Simulation summary

compound & symmetry & case & theory & remark & ΔE relative to the CuPt-type structure [meV per atom] \\
\hline
TaCu & P4/nmm & - & MS2 & doubtful: it includes the strain energy of another functional's geometry & -140.3 \\
B2 CoFe & Pm-3m & - & GGA-PBE & doubtful: it includes the strain energy of another functional's geometry & -129.7 \\
L10 FePd & P4/mmm & - & MACE-MPA-0 (machine-learned potential) & - & -61.79 \\
CsCl-type TiCu & - & CsCl-type before relaxation & r²SCAN & doubtful: it includes the strain energy of another functional's geometry & -238.7 \\
TiMg & P4/mmm & - & PET-OMat-S (machine-learned potential) & - & -6.38 \\
RuRh & Pm-3m & - & MACE-MPA-0 (machine-learned potential) & - & 434.3 \\
NiCu & P-6m2 & - & LDA & doubtful: it includes the strain energy of another functional's geometry & 16.92 \\
AuAg & Pm-3m & - & EAM (force field) & - & 71.39 \\
L10 NiPt & P4/mmm & - & MEAM (force field) & - & -62.18 \\
FeNi & Pm-3m & - & r²SCAN & doubtful: it includes the strain energy of another functional's geometry & 32.37 \\
TiIn & P-6m2 & - & MACE-MPA-0 (machine-learned potential) & - & -19.36 \\
B2 MgSc & - & relaxed from Pmma & PET-OMat-S (machine-learned potential) & - & -56.48 \\
PtAu & Pm-3m & - & SevenNet-l3i5 (machine-learned potential) & - & 83.86 \\